Simulation summary

Cs₂PbO₃ (Cmcm) | r2SCAN (remark: without LO-TO splitting) | highest-frequency Γ mode without LO–TO splitting: 583 cm^-1
Na₄FePtO₆ (C2) | r²SCAN+U (remark: without LO-TO splitting) | highest-frequency Γ mode without LO–TO splitting: 570 cm^-1
BiSb₃S₆ (P2₁/m) | r²SCAN+rVV10 (remark: without LO-TO splitting) | highest-frequency Γ mode without LO–TO splitting: 348 cm^-1
MnGeAsO (P4/nmm) | r²SCAN+rVV10 (remark: has imaginary modes; without LO-TO splitting) | highest-frequency Γ mode without LO–TO splitting: 445 cm^-1
CrVO₃ (R3̄) | r²SCAN+U (remark: without LO-TO splitting) | highest-frequency Γ mode without LO–TO splitting: 668 cm^-1
CeH₂CP₂O₆ (C2/m) | r²SCAN+U (remark: without LO-TO splitting) | highest-frequency Γ mode without LO–TO splitting: 3080 cm^-1
Li₂Cu₃(SeO₃)₂(SeO₄)₂ (C2/c) | r2SCAN (remark: without LO-TO splitting) | highest-frequency Γ mode without LO–TO splitting: 902 cm^-1
Na₂BO₂(OH) (Pnma) | r2SCAN (remark: without LO-TO splitting) | highest-frequency Γ mode without LO–TO splitting: 2692 cm^-1
RbYS₂ (R3̄m) | r²SCAN+rVV10 (remark: without LO-TO splitting) | highest-frequency Γ mode without LO–TO splitting: 277 cm^-1
Cs₂HgPb (Cmcm) | r2SCAN (remark: without LO-TO splitting) | highest-frequency Γ mode without LO–TO splitting: 133 cm^-1
Ba₂Pt (R3̄m) | r²SCAN+rVV10 (remark: without LO-TO splitting) | highest-frequency Γ mode without LO–TO splitting: 105 cm^-1
Ca₂AgSbS₄ (Fmm2) | r2SCAN (remark: has imaginary modes; without LO-TO splitting) | highest-frequency Γ mode without LO–TO splitting: 287 cm^-1